First-principles data

crystal & symmetry & method & result \\
\hline
CaMgTi2O6 & C2/c & DFT (r2SCAN) & distance between the nearest titanium and oxygen atoms 1.78 Å; distance between the nearest magnesium and oxygen atoms 1.96 Å; distance between the nearest calcium and oxygen atoms 2.40 Å \\
In5Cl4F3 & No. 12 & r2SCAN+rVV10 & distance between the nearest indium and fluorine atoms 2.11 Å; distance between the nearest indium and chlorine atoms 2.43 Å \\
Rb3Nd2TbTe6 & No. 12 & r2SCAN+rVV10 & distance between the nearest terbium and tellurium atoms 3.12 Å; distance between the nearest neodymium and tellurium atoms 3.18 Å; distance between the nearest rubidium and tellurium atoms 3.61 Å \\
Na4Cd3PaO8 & R-3m & DFT (r2SCAN) & distance between the nearest protactinium and oxygen atoms 2.20 Å; distance between the nearest cadmium and oxygen atoms 2.24 Å; distance between the nearest sodium and oxygen atoms 2.39 Å \\
neodymium oxytungstate (Nd2WO6) & No. 15 & DFT (r2SCAN) & distance between the nearest tungsten and oxygen atoms 1.80 Å; distance between the nearest neodymium and oxygen atoms 2.28 Å \\
CaAl2Si2 & I4/mmm & DFT (r2SCAN) & distance between the nearest aluminum and silicon atoms 2.54 Å; distance between the nearest calcium and silicon atoms 3.19 Å \\
K2CuCl2F2 & No. 64 & DFT (r2SCAN) & distance between the nearest copper and fluorine atoms 1.90 Å; distance between the nearest copper and chlorine atoms 2.32 Å; distance between the nearest potassium and fluorine atoms 2.84 Å \\
Cs2AgF8 & C2/m & DFT (r2SCAN) & distance between the nearest silver and fluorine atoms 1.91 Å; closest F–F contact distance 1.93 Å; distance between the nearest cesium and fluorine atoms 2.92 Å \\